yttrium orthoaluminate (R32, #155)
functional: HSE06@PBE
computed smallest direct gap: 6.022 eV

indium(III) iodide (P2₁/c, #14), +1.5% (001) biaxial strain
functional: HSE06@PBE
computed smallest direct gap: 3.057 eV